First-principles data

| Formula | Case | Functional | Remark | Distance from the attacked Hf to the leaving O [Å] | Distance from the attacked Hf to the molecule's S [Å] | Distance from the molecule's S to the transferred H [Å] | Distance from the leaving O to the transferred H [Å] |
|---|---|---|---|---|---|---|---|
| a-HfSiO4 | reaction Hf-O + H2S → Hf-SH + H-O of one molecule with one Hf-O bond, at one 2 Å bond picked for a low transition state, with the attacked Hf bonded to 6 O, and the leaving O to 1 Si and 1 Hf at an angle of 164° to the bond, in the product | r²SCAN+rVV10 | a learned potential made the glass; other bonds change too; the attacked bond doesn't fully break | 2.40 | 2.78 | 3.21 | 0.98 |